amorphous InGaZnO4 (cooled at 270 K/ps), Ga atom (bonded to 4 O; 3.72 Å from the defect) at an O vacancy (charge +2; the missing O was bonded to 2 In and 2 Zn; nearest metals In at 2.4 Å, Zn at 2.4 Å, In at 2.4 Å, Zn at 2.5 Å and Zn at 3.2 Å); LAK on r2SCAN geometries (remark: such values missed their lab check; a learned potential made the glass); ⁷¹Ga quadrupolar coupling constant C_Q: 18.4 MHz
a 6-atom Ru cluster on monolayer h-BN, lowest form found, unreacted with the surface; rev-vdW-DF2 (remark: the same calculation in r2SCAN+rVV10 missed its lab check); energy per atom to break the cluster up completely into isolated adatoms on the surface: 3.00 eV; binding energy of one atom to the rest of the adsorbed cluster, relative to an isolated adatom (positive if bound): 4.07 eV; per-atom energy with the bulk metal as zero: 2.97 eV; average binding energy per atom of the supported cluster, free-atom reference (positive = bound): 4.19 eV; energy to split into supported clusters of 4 and 2 atoms: 6.17 eV; energy to split into supported clusters of 3 and 3 atoms: 6.59 eV
rutile tin(IV) oxide, Sn-site Mo, charge +2, atom: O with 1 Mo at 1.92 Å and 2 Sn at 2.17 to 2.18 Å, 1.9 Å from the defect; r2SCAN ΔSCF (remark: such values missed their lab check); O 1s BE shift vs. pristine crystal: 0.99 eV; O 1s BE shift due to initial-state effects, relative to the perfect lattice: 1.57 eV; ΔEB(O 1s) due to final-state effects (vs. the pristine host): -0.58 eV
Al(CH3CH(CH2)CH3)2(CH2CHCH2) adsorbed on Al/Co-terminated CoAl(110); RPBE//rev-vdW-DF2 (remark: the same calculation in rev-vdW-DF2 missed its lab check; a bond is so stretched that an adsorbate may be little more than its pieces; the program warned about an electronic state; some starts fell apart, so it may be short-lived); E_ads (negative if bound): -0.93 eV; formation energy referenced to solid Al and gas-phase CH₄ and H₂: 9.20 eV
hydrogen interstitial (H_i) in a-In-Ga-Zn-O with In:Ga:Zn = 1:3:2, 168-atom supercell, sample 5, EF at the CBM, referenced to ½H₂; HISS (remark: a learned potential made the glass; not checked against measurements; includes a lasting rearrangement of the glass); formation energy E_f at the most favorable site for OH with two neighboring trapped electrons at charge -1: 0.05 eV
bare Mo(110) surface, MoCl5 adsorbed on a full inhibitor layer of pentanenitrile (bound by BuCN → C5H8N* + ½ H2; 2.6 per nm²), less one molecule per cell,, in-plane cell area 1.54 nm²; transition-state theory on r2SCAN+rVV10 (remark: not checked against measurements; with estimated vibrations); Arrhenius activation energy Ea,des for desorption of the intact molecule, T = 400 °C: 5.99 eV; log10 of the desorption prefactor of the molecularly adsorbed species in s⁻¹ at 400 °C: 18.1; base-10 logarithm of the rate constant for desorption of the intact molecule in s⁻¹ at 250 °C: -39.7; base-10 logarithm of the rate constant for desorption of the intact molecule in s⁻¹ at 400 °C: -26.8; base-10 logarithm of the rate constant for desorption of the intact molecule in s⁻¹ at 550 °C: -18.6
Ti on Ta's site in amorphous Ta36Si14N50, mean over sites; PBEsol on r2SCAN geometries (remark: not checked against measurements; a learned potential made the glass; only 1 site gave a value; sites were chosen for an easy hop of the host's atom); binding energy of the solute–V_Ta pair at neighbouring sites (positive = bound): -0.26 eV; activation barrier for a jump into an adjacent vacant Ta site: 0.75 eV; vacancy-assisted diffusion activation energy measured from the Ta self-diffusion value (difference of migration barriers, less the binding to the vacancy): 0.03 eV
a-In-Zn-O (cation ratio In:Zn = 2:1), In atom (bonded to 6 O; 3.34 Å from the defect) at an O vacancy (charge 0; the missing O was bonded to 3 In and 1 Zn; nearest metals In at 1.7 Å, Zn at 1.8 Å, In at 2.2 Å, In at 3.0 Å and In at 3.3 Å); LAK on r2SCAN geometries (remark: such values missed their lab check, which had only other elements; a learned potential made the glass; it may ionize in a larger cell); ¹¹⁵In NMR quadrupolar coupling parameter C_Q: 83 MHz
an O vacancy with added H near the interface of amorphous Al2O3 on amorphous InGaZn4O7, 1.0 Å into the amorphous InGaZn4O7 from interface 1; hybrid DFT (HSE06) (remark: one site in one model); net spin magnetic moment in charge state +1: 0.00 μ_B; d(H–Ga), shortest bond of the H atom, q = +1: 1.602 Å; IAO charge of the H atom, charge state +1: -0.22 e
a rearranged form of bare C54-TiSi2(001), after adsorbing 11.5 Cl per nm², 1.57 nm² cell; r2SCAN+rVV10 (remark: a rebuilt layer, which a real surface needn't reach; from a provisional projection); initial mean ICOHP of the Ti–Si back bonds that survive modification, for surface Ti that ends up lifted and bonded to 5 added Cl: -2.27 eV; avg. intact Ti-Si back-bond ICOHP (after modification, lifted surface Ti bonded to 5 added Cl): -2.64 eV
CH₃NCH adsorbate on Mo₃Si(110), Si-terminated; RPBE//rev-vdW-DF2 (remark: the same calculation in rev-vdW-DF2 missed its lab check); ΔEf (vs. CH₄(g), NH₃(g), H₂(g)): 3.03 eV
HfO₂/Ga-terminated GaAs(001), O atom (bonded to 4 Hf at 2.15 to 2.35 Å; 5.6 Å into the amorphous HfO2 from the interface) in a stack; hybrid DFT (HSE06) (remark: one small model of the interface); IAO partial charge on O in the ground state: -0.78 e
Al3Y (space group P63/mmc), 0.2 at.% excess Al; PBEsol + transition-state theory with r2SCAN vibrations (remark: the same calculation in r2SCAN missed its lab check on diffusion in compounds; a lower path may exist); diffusion activation energy Q of Al in the c direction at 300 °C (net atomic transport, not tracer): 2.83 eV; log10 D_Al (cm²/s) at 100 °C, ∥ c, net transport, not tracer: -38.1; log10 D_Al (cm²/s) at 300 °C, ∥ c, net transport, not tracer: -24.8; log10 D_Al (cm²/s) at 400 °C, ∥ c, net transport, not tracer: -21.1
amorphous In-Ga-Zn oxide (In:Ga:Zn = 2:1:2), O atom (neighbours Ga at 1.85 Å (which has 5 O), In at 2.08 Å (5 O), In at 2.24 Å (6 O), Zn at 2.31 Å (5 O)), defect-free, quenched sample 2, 1 eV broadening, energy scale calibrated to ZnO's measured peak; r2SCAN with half a core hole (remark: such values missed their lab check; a learned potential made the glass); O K-edge absorption threshold (taken at a cross-section of 0.25 Mb): 531.77 eV; absorption-weighted mean photon energy ⟨E⟩ at the O K edge from 528 to 548 eV: 539.01 eV; O K-edge XAS peak position (1st of 3 peaks): 533.9 eV; absorption peak position E_peak at the O K edge (peak 2 of 3): 535.3 eV; energy position of peak 3 of 3 in the O K-edge absorption spectrum: 539.5 eV
Si–O bond cleavage in Si(OSiH₃)₂F-OSiH₃ (a cluster model of SiO₂) by HF₂⁻ in aqueous solution, extra explicit waters: 3, etchant: 1 M, mechanism: associative, path: alternative to the lowest found; ωB97M-V/SMD//B3LYP-D4 (remark: this method missed its lab check); Δ‡G at 25 °C (greatest increase from the reactants or any preceding local minimum): 47.6 kJ/mol
gas-phase oxidative addition Rh(acac)(cod) + HCl → RhH(acac)(cod)Cl, acac: acetylacetonate, cod: 1,5-cyclooctadiene; ωB97X-D3(BJ) (remark: a species has a lower, rearranged form); ΔS of reaction at 1 bar and 298 K: -149.1 J/(mol K); ZPE correction to ΔH_rxn: 13.5 kJ/mol
amorphous TiO2 with 4.1 OH per nm², HfCl4 adsorbed on a full inhibitor layer of pyridine (bound by pyridine + H* → C5H6N*; 1.4 per nm²), 1.46 nm² cell, gas at 10 Pa; transition-state theory on r2SCAN+rVV10 (remark: not checked against measurements; one patch of a glass that a learned potential made; the reference layer relaxed to a lower form; with estimated vibrations); lg θeq for molecular adsorption at 250 °C, with no reactions considered: 0.0
amorphous SiO2 with 4.1 OH per nm², C atom (in C7H9O2Si; bonded to 2 C and Si) of the adsorbed product of the step O-SiPh(OMe)2* + H2O → O-SiPh(OH)(OMe)* + MeOH (earlier: SiPh(OMe)3 binds at O-H and loses OMe as MeOH), coverage 0.69 per nm²; PBEsol ΔSCF on r2SCAN+rVV10 geometries (remark: its lab check passed, but had no case like this; one small patch, and a learned potential made the glass; the surface is metastable, as it has a lower form; the product may have lower forms); C 1s XPS peak position on a binding-energy scale zeroed at the adsorbate-free surface's vacuum level and calibrated with one measured line: 289.71 eV
amorphous In-Zn oxide (In:Zn = 1:2), Zn atom (neighbours O at 1.90, 1.97 and 2.02 Å; H at 1.72 Å; nearest metal Zn at 2.75 Å; 1.72 Å from the defect) at an O vacancy holding one H (charge -1; as H on metal; the missing O was bonded to 1 In and 2 Zn; nearest metals Zn at 1.8 Å, Zn at 2.0 Å, In at 2.2 Å, In at 3.2 Å and Zn at 3.3 Å); HSE06 ΔSCF on r2SCAN geometries (remark: not checked against measurements; a learned potential made the glass; it may ionize in a larger cell; metals trap two of the electrons, and in HSE06 such forms are almost never as stable as charge +1; without the cell's charged background, about 0.2 eV higher per unit of positive charge); Zn 2p core-level shift (CLS) from the mean Zn binding energy in the pristine film: 0.22 eV
fluorine transfer from adsorbed Al(N(CH₃)₂)F to the Al-terminated RuAl(100) surface leaving adsorbed Al(N(CH₃)₂); optB88-vdW//rev-vdW-DF2 (remark: this method puts whole depositions too far uphill); surface reaction energy ΔE, each adsorbate in its own cell: 0.35 eV
attack by H₂O₂, with retention of its O–O bond, that ruptures the Si–O bond of a Si(OH)₂F-OSiH₃ cluster representing SiO₂ in aqueous medium, associative attack at 1 molar etchant, with 3 more water molecules included explicitly; PBE0-D3(BJ)/SMD//B3LYP-D4 (remark: this method missed its lab check; the change with temperature is unreliable); log10 of the Eyring rate constant per bond (s⁻¹) at 80 °C and 1 M etchant: -0.4
dissociative attachment process e + NbOCl₂ → O + NbCl₂⁻ in the gas phase; CCSD(T)//ωB97X-D3(BJ) (remark: not checked against measurements; some of this molecule's thresholds have a large triples correction; a ground state's spin is unsure); thermochemical threshold at 0 K: 6.08 eV
tetragonal ZrO₂:Ge (P42/nmc, Ge at 6.25% of cations), epitaxially strained to the (111) plane of the polar phase at -2% biaxial strain, in its own lowest-energy orientation, single Zr₃₀Ge₂O₆₄ SQS; DFT-PBEsol (remark: not checked against measurements); computed bandgap (counting any defect levels): 4.13 eV
bare Ru(0001), band of the C-H stretch of CH3 bonded to N (the lower in wavenumber of 2 such; 2 modes per cell) at the reacting site before the step NMe2* + H* → HNMe2 (earlier: HNMe2 dissociates at a bond to H), 1.0 nm² cell; rev-vdW-DF2 (remark: not checked against measurements); integrated IR absorption intensity per cell, polarised along the surface normal: 14 km/mol
dimerized Si(100)-(2×1) slab with one Si–NH₂ and one Si–H bond per dimer (all Si–NH₂ on the same side of the row), loss peak (mostly the symmetric N-H stretch of NH2 bonded to Si) in the infrared difference spectrum (after less before, reacting groups only, field normal to the surface, 20 cm-1 line width) of the step N-H* + MoO2Cl2 → N-MoO2Cl* + HCl, 1.2 nm² per periodic cell; r2SCAN+rVV10 (remark: the product may have lower forms); harmonic vibrational wavenumber ν̃: 3477 cm^-1
a-Ga-Zn-O (cation ratio Ga:Zn = 1:1), O atom (bonded to 2 Ga and 1 Zn; to 2 Ga and 2 Zn without the defect; 2.59 Å from the defect) at an O vacancy holding two H (charge 0; as two H on metals; the missing O was bonded to 2 Ga and 1 Zn; nearest metals Ga at 1.8 Å, Zn at 1.9 Å, Ga at 2.2 Å, Zn at 3.2 Å and Ga at 3.2 Å); DFT (r2SCAN) (remark: such values missed their lab check; a learned potential made the glass); ¹⁷O C_Q: 4.57 MHz; quadrupole asymmetry parameter η: 0.54
Tb-doped polar orthorhombic HfO₂ (Pca2₁) with Tb on 12.5% of cation sites and charge-compensating vacancies on 3.12% of O sites, fully relaxed Hf₂₈Tb₄O₆₂ supercell, one special quasi-random structure; DFT (r2SCAN) (remark: not checked against measurements); mean optical dielectric constant: 4.59
aqueous-phase Si–H bond breaking induced by OH⁻ in the Si(GeH₃)(SiH₃)₂–H cluster representing SiGe, extra explicit waters: 3, etchant: 1 M, mechanism: associative, path: alternative to the lowest found; ωB97M-V/SMD//B3LYP-D4 (remark: this method missed its lab check); Δ‡G at 25 °C (greatest increase from the reactants or any preceding local minimum): 80.1 kJ/mol
YF₃(010) slab, reaction Y(acac)2* + F* + Sn(acac)2(g) → Y(acac)3* + SnF(acac)(g) at a top Y atom (originally bonded to 8 F), 1.66 nm² slab cell; HSE06-D3(BJ)//r2SCAN+rVV10 (remark: not checked against measurements; a state may be metastable); reaction energy of the ligand's uptake: 0.25 eV
pristine TiN(100), reaction Ru(dmbd)(CO)3 → Ru(CO)3* + dmbd* (Ru(dmbd)(CO)3 = tricarbonyl(2,3-dimethylbutadiene)ruthenium) at a full inhibitor layer of ethanol (bound by EtOH → C2H5O* + ½ H2; 6.7 per nm²), less one molecule per cell,, in-plane cell area 1.78 nm²; r2SCAN+rVV10 (remark: not checked against measurements); ΔE, separated reactants → adsorbed products: 1.60 eV
isolated system of one neutral nickel atom and one neutral silver atom, CM-frame energies, classical scattering off the repulsive wall of the lowest electronic state found; scalar-relativistic r2SCAN (remark: not checked against measurements); σMT(E = 100 eV): 4.14 Å²; σMT(E = 300 eV): 2.59 Å²; σMT(E = 1000 eV): 1.42 Å²; σMT(E = 3000 eV): 0.776 Å²
metal-ferroelectric-metal stack of (001)-oriented Pca2_1 HfO₂ and Si-terminated CoSi₂(001) at zero bias, 8-cation-layer film, CaF2-type CoSi₂ electrodes strained to the film's lattice, monodomain, sharp interfaces, polarization referenced to the cubic fluorite phase; RPBE on r2SCAN+rVV10 geometries (remark: the same calculation in r2SCAN+rVV10 missed its lab check; the electrode is strained by up to 5.6%; includes any change in the interface's bonding); ΔφBn on switching P from pointing toward the electrode to pointing away from it: 0.10 eV